Calculated properties

zinc-blende GaSb, hafnium diffusing interstitially, q = +1, unpaired electrons: 3 | RPA+ on r2SCAN's orbitals (remark: If the spin changes on the way, to 1 unpaired electrons, the barrier in r2SCAN could be as low as 1.19 eV) | migration barrier in all three dimensions 1.62 eV
zinc-blende GaP in F-43m, chlorine diffusing interstitially, q = -1 | DFT-r2SCAN | energy barrier for three-dimensional migration 0.64 eV
Y2O3, As migration by the interstitial mechanism, bixbyite, charge -1 | RPA+ on HSE06's orbitals (remark: this method missed its lab check) | migration barrier in all three dimensions 1.18 eV
zinc-blende InP, beryllium diffusing interstitially, q = +2 | RPA+ on r2SCAN's orbitals | migration barrier in all three dimensions 1.02 eV
polar orthorhombic HfO2 in Pca2_1, fluorine diffusing interstitially, q = -1 | DFT-HSE06 | migration energy barrier along the [1 0 0] direction 0.84 eV
zinc-blende ZnTe, carbon diffusing interstitially, q = -2 | DFT-r2SCAN (remark: this method missed its lab check) | migration barrier in all three dimensions 0.91 eV
Ga2O3, B migration by the interstitial mechanism, β-phase, charge +3 | DFT-HSE06 (remark: this method missed its lab check) | diffusion barrier along [0 1 0] 1.19 eV
hexagonal La2O3, migration of the N_{O}–V_{O} pair, q = +1 | RPA+ on r2SCAN's orbitals (remark: this method missed its lab check) | migration barrier in the (0 0 1) plane 0.89 eV
3C-SiC in F-43m, sodium diffusing interstitially, q = +1 | DFT-HSE06 | energy barrier for three-dimensional migration 1.97 eV
diamond-cubic Si, argon diffusing interstitially, q = 0 | CCSD(T) embedded in RPA+ | migration barrier in all three dimensions 1.27 eV
diamond-cubic C, hydrogen diffusing interstitially, q = +1 | CCSD(T) embedded in RPA+ | migration barrier in all three dimensions 0.17 eV
BN, Zn migration by the interstitial mechanism, zinc-blende, charge +2 | DFT-HSE06 (remark: this method missed its lab check) | migration barrier in all three dimensions 1.67 eV